According to evGW0@r2SCAN, Rb2TeBr2Cl2I2 (C2/m) has a calculated band gap of 3.60 eV.